{"compound": "Cu3CoC6N6", "space_group": "#162", "method": "LDA", "theoretical band gap [eV]": 2.7}
{"compound": "ZnCl2", "space_group": "#166", "method": "optB88-vdW", "theoretical band gap [eV]": 4.2}